DFT results

DFT-PBEsol run on YSi2TaO8 (I-4, tetragonal), neutral O vacancy defect (site 1 of 2), 24-atom cell (remark: doubtful) finished: computed max. energy gap near EF = 1.341 eV